Simulation summary

We ran DFT (r2SCAN) on Ni2ZnSn2 (P-3m1, trigonal) and found that its G-modulus is 54 GPa and its modulus of elasticity in tension is 140 GPa.
When MoPt3 (C2/m, monoclinic) is calculated with DFT (r2SCAN), the G-modulus is 122 GPa and the modulus of elasticity in tension is 319 GPa.
When Ni4MnRe4As2TeO28 (P312, trigonal) is calculated with r²SCAN+U+rVV10, the G-modulus is 44 GPa and the modulus of elasticity in tension is 108 GPa.
When DyNi2P2 (I4/mmm, tetragonal) is calculated with DFT (r2SCAN), the G-modulus is 93 GPa and the modulus of elasticity in tension is 234 GPa.